Simulation summary

| compound | space group | case | functional | remark | result | experiment |
|---|---|---|---|---|---|---|
| (110)-oriented BiLaNi surface | No. 216 | 7.0 Å film | PBEsol | - | surface energy 1.06 J/m² | - |
| Ge2Si3 | C2/c | - | PBEsol | - | volume 21.0 Å³ per atom | - |
| hexagonal perovskite Ba5Nb4O15 | - | P_O center (site 3 of 3), 1 in 15 | r2SCAN | - | lattice constant a 5.985 Å; lattice constant c 12.13 Å; mean distance from the doped site to its nearest neighbour 2.484 Å; change in volume per atom 6.383 % | - |
| (001)-oriented ordered Si0.5Ge0.5 surface | No. 58 | 7.9 Å film, hydrogen-capped | HSE06 | - | ionization potential 4.96 eV | - |
| VHfNbC3 | P3m1 | (11-20) surface, 6.2 Å film | r2SCAN | - | work function 3.68 eV | - |
| (001)-oriented rutile hafnia surface | - | 9.6 Å film | HSE06@PBE | - | calculated smallest direct gap 5.556 eV | bulk HfO2 (phase not stated): smallest direct gap = 5.9 eV |
| CRh2RuY | No. 123 | neutral v_Y center, 30-atom cell | r2SCAN | doubtful: the average over energy may be far from the value at the Fermi level itself, and can even change the other way | density of states within about 0.4 eV of the Fermi level 0.643 states/eV per atom | - |
| V10Mo | C2/m | (100) surface, 15.9 Å film | PET-MAD-S 1.6 (machine-learned potential) | - | surface energy 2.92 J/m² | - |
| C8Si7Ta | No. 160 | - | r2SCAN+SOC | doubtful: it includes the strain energy of another functional's geometry | energy of formation -0.25 eV per atom | - |
| C2Ca2CoN2 | No. 72 | Ga_Co center, 1 in 4 | optB86b-vdW | - | density of states within about 0.4 eV of the Fermi level 0.237 states/eV per atom | - |
| zinc selenide (ZnSe) | No. 160 | neutral v_Se center (site 2 of 4), 32-atom cell, Se-rich | PET-OMat-S (machine-learned potential) | - | defect formation energy 3.49 eV | - |
| Cs2PdS2 | No. 71 | - | HSE06 | - | lattice constant a 3.707 Å; lattice constant b 7.579 Å; lattice constant c 10.46 Å | - |
| InAl4As3Sb2 | Imm2 | - | PBEsol | - | volume 26.4 Å³ per atom | - |
| Ca3Sn | P63/m | (10-11) surface, 12.4 Å film | HSEsol | - | calculated band gap 0.00 eV | - |
| Ge4InPd3Sr2 | No. 21 | - | LDA | - | density of states within about 0.4 eV of the Fermi level 0.432 states/eV per atom | - |
| Al9Ni2Sr | No. 191 | neutral v_Al center (10-fold site), 24-atom cell, from the pure elements | WC | doubtful: it includes the strain energy of another functional's geometry | defect formation energy 1.07 eV | - |